DFT results

At the r2SCAN+rVV10 level, KHgAlBr₄ in Imma shows a field gradient Vzz (K) of 1.34 ×10²¹ V/m², a field gradient's asymmetry (K) of 0.86, a quadrupole coupling size (K) of 1.96 MHz, a highest NQR line (K) of 1.09 MHz, a field gradient Vzz (Al) of -1.04 ×10²¹ V/m² and a field gradient's asymmetry (Al) of 0.43.
According to DFT-r2SCAN, Ba₂Sr₃Ga₅Sn in P6̄m2 has a field gradient Vzz (Ba) of -3.93 ×10²¹ V/m², a field gradient's asymmetry (Ba) of 0.00, a quadrupole coupling size (Ba) of 22.4 MHz, a highest NQR line (Ba) of 11.2 MHz, a field gradient Vzz (Sn) of 4.09 ×10²¹ V/m² and a field gradient's asymmetry (Sn) of 0.00.
At the DFT-r2SCAN level, Pd3Ga2Al8 in Cmmm shows a field gradient Vzz (Ga) of 0.83 ×10²¹ V/m², a field gradient's asymmetry (Ga) of 0.29, a quadrupole coupling size (Ga) of 3.45 MHz and a highest NQR line (Ga) of 1.75 MHz.
At the DFT-r2SCAN level, La₃Co₃Zn in Cmcm shows a field gradient Vzz (Zn) of -6.65 ×10²¹ V/m², a field gradient's asymmetry (Zn) of 0.42, a quadrupole coupling size (Zn) of 19.6 MHz and a highest NQR line (Zn) of 5.70 MHz.
According to r2SCAN+rVV10, Sr₄As₂N in I4/mmm has a field gradient Vzz (As) of -2.49 ×10²¹ V/m², a field gradient's asymmetry (As) of 0.00, a quadrupole coupling size (As) of 18.7 MHz, a highest NQR line (As) of 9.36 MHz, a field gradient Vzz (N) of -0.19 ×10²¹ V/m² and a field gradient's asymmetry (N) of 0.00.
According to r2SCAN+rVV10, RbOsHBr6 in P1 has a field gradient Vzz (Rb) of -2.33 ×10²¹ V/m², a field gradient's asymmetry (Rb) of 0.60, a quadrupole coupling size (Rb) of 7.52 MHz, a highest NQR line (Rb) of 3.97 MHz, a field gradient Vzz (H) of 0.52 ×10²¹ V/m² and a field gradient's asymmetry (H) of 0.21.
At the DFT-r2SCAN level, ScPtAl₄ in Cmcm shows a field gradient Vzz (Sc) of 3.27 ×10²¹ V/m², a field gradient's asymmetry (Sc) of 0.55, a quadrupole coupling size (Sc) of 17.4 MHz and a highest NQR line (Sc) of 3.61 MHz.
At the DFT-r2SCAN level, Sr6Ge2N in P21/c shows a field gradient Vzz (Ge) of 3.50 ×10²¹ V/m², a field gradient's asymmetry (Ge) of 0.86, a quadrupole coupling size (Ge) of 16.6 MHz, a highest NQR line (Ge) of 2.59 MHz, a field gradient Vzz (N) of -0.82 ×10²¹ V/m² and a field gradient's asymmetry (N) of 0.70.
At the r2SCAN+rVV10 level, Fr₂RbEuCl₆ in R3̄m shows a field gradient Vzz (Fr) of 3.62 ×10²¹ V/m², a field gradient's asymmetry (Fr) of 0.00, a field gradient Vzz (Rb) of -3.55 ×10²¹ V/m², a field gradient's asymmetry (Rb) of 0.00, a quadrupole coupling size (Rb) of 11.5 MHz and a highest NQR line (Rb) of 5.73 MHz.
At the r2SCAN+U+rVV10 level, KCoAlCl6 in C2 shows a field gradient Vzz (K) of -1.40 ×10²¹ V/m², a field gradient's asymmetry (K) of 0.00, a quadrupole coupling size (K) of 2.04 MHz, a highest NQR line (K) of 1.02 MHz, a field gradient Vzz (Co) of 8.60 ×10²¹ V/m² and a field gradient's asymmetry (Co) of 0.09.
According to DFT-r2SCAN, copper metagermanate in R3̄ has a field gradient Vzz (Cu) of -7.15 ×10²¹ V/m², a field gradient's asymmetry (Cu) of 0.05, a quadrupole coupling size (Cu) of 38.0 MHz, a highest NQR line (Cu) of 19.0 MHz, a field gradient Vzz (Ge) of 2.66 ×10²¹ V/m² and a field gradient's asymmetry (Ge) of 0.97.
According to r2SCAN+rVV10, AlICl₆ in P2₁ has a field gradient Vzz (Al) of -1.84 ×10²¹ V/m², a field gradient's asymmetry (Al) of 0.73, a quadrupole coupling size (Al) of 6.52 MHz, a highest NQR line (Al) of 1.80 MHz, a field gradient Vzz (I) of -177 ×10²¹ V/m² and a field gradient's asymmetry (I) of 0.11.
According to DFT-r2SCAN, V₃W₃Si₂ in R32 has a field gradient Vzz (V) of -1.34 ×10²¹ V/m², a field gradient's asymmetry (V) of 0.05, a quadrupole coupling size (V) of 1.69 MHz, a highest NQR line (V) of 0.361 MHz, a field gradient Vzz (W) of 13.7 ×10²¹ V/m² and a field gradient's asymmetry (W) of 0.06.
At the DFT-r2SCAN level, BaSrPd₂In₄ in Amm2 shows a field gradient Vzz (Ba) of 7.17 ×10²¹ V/m², a field gradient's asymmetry (Ba) of 0.23, a quadrupole coupling size (Ba) of 40.9 MHz, a highest NQR line (Ba) of 20.6 MHz, a field gradient Vzz (Sr) of 5.90 ×10²¹ V/m² and a field gradient's asymmetry (Sr) of 0.79.
At the DFT-r2SCAN level, Y₂GeO₄(CO₃) in P1̄ shows a field gradient Vzz (Ge) of 5.83 ×10²¹ V/m², a field gradient's asymmetry (Ge) of 0.39, a quadrupole coupling size (Ge) of 27.6 MHz, a highest NQR line (Ge) of 4.55 MHz, a field gradient Vzz (C) of 3.08 ×10²¹ V/m² and a field gradient's asymmetry (C) of 0.12.
At the DFT-r2SCAN level, NbRhGa in P6̄2m shows a field gradient Vzz (Nb) of 5.13 ×10²¹ V/m², a field gradient's asymmetry (Nb) of 0.65, a quadrupole coupling size (Nb) of 39.7 MHz, a highest NQR line (Nb) of 6.38 MHz, a field gradient Vzz (Ga) of 6.70 ×10²¹ V/m² and a field gradient's asymmetry (Ga) of 0.24.
At the DFT-r2SCAN level, MgAs2O6 in P63/mcm shows a field gradient Vzz (Mg) of -0.92 ×10²¹ V/m², a field gradient's asymmetry (Mg) of 0.00, a quadrupole coupling size (Mg) of 4.42 MHz, a highest NQR line (Mg) of 1.33 MHz, a field gradient Vzz (As) of 1.84 ×10²¹ V/m² and a field gradient's asymmetry (As) of 0.00.
At the r2SCAN+rVV10 level, Cs2Ag2Br5 in P4/mmm shows a field gradient Vzz (Ag) of -3.62 ×10²¹ V/m² and a field gradient's asymmetry (Ag) of 0.00.
At the DFT-r2SCAN level, Hf₄Rh₇Sn₆ in Im3̄m shows a field gradient Vzz (Hf) of 39.8 ×10²¹ V/m², a field gradient's asymmetry (Hf) of 0.00, a quadrupole coupling size (Hf) of 3239 MHz, a highest NQR line (Hf) of 694 MHz, a field gradient Vzz (Sn) of 3.51 ×10²¹ V/m² and a field gradient's asymmetry (Sn) of 0.00.
According to DFT-r2SCAN, Ga2Al2Sn in P4/mbm has a field gradient Vzz (Ga) of -5.40 ×10²¹ V/m², a field gradient's asymmetry (Ga) of 0.17, a quadrupole coupling size (Ga) of 22.3 MHz, a highest NQR line (Ga) of 11.2 MHz, a field gradient Vzz (Al) of -0.56 ×10²¹ V/m² and a field gradient's asymmetry (Al) of 0.66.
According to r2SCAN+rVV10, AuGaSe₂ in Cc has a field gradient Vzz (Ga) of 3.25 ×10²¹ V/m², a field gradient's asymmetry (Ga) of 0.91, a quadrupole coupling size (Ga) of 13.5 MHz and a highest NQR line (Ga) of 7.60 MHz.
According to DFT-r2SCAN, MgZr₂Al in P4/mmm has a field gradient Vzz (Mg) of -1.80 ×10²¹ V/m², a field gradient's asymmetry (Mg) of 0.00, a quadrupole coupling size (Mg) of 8.66 MHz, a highest NQR line (Mg) of 2.60 MHz, a field gradient Vzz (Zr) of -0.78 ×10²¹ V/m² and a field gradient's asymmetry (Zr) of 0.00.
At the r2SCAN+rVV10 level, Sr₂NiGa in R3m shows a field gradient Vzz (Ni) of 2.73 ×10²¹ V/m², a field gradient's asymmetry (Ni) of 0.00, a quadrupole coupling size (Ni) of 10.7 MHz, a highest NQR line (Ni) of 5.36 MHz, a field gradient Vzz (Ga) of 7.13 ×10²¹ V/m² and a field gradient's asymmetry (Ga) of 0.00.
According to DFT-r2SCAN, Ti₃Ni₃Rh in P6₃/m has a field gradient Vzz (Ti) of 1.79 ×10²¹ V/m², a field gradient's asymmetry (Ti) of 0.03, a quadrupole coupling size (Ti) of 10.7 MHz, a highest NQR line (Ti) of 2.29 MHz, a field gradient Vzz (Ni) of 5.52 ×10²¹ V/m² and a field gradient's asymmetry (Ni) of 0.65.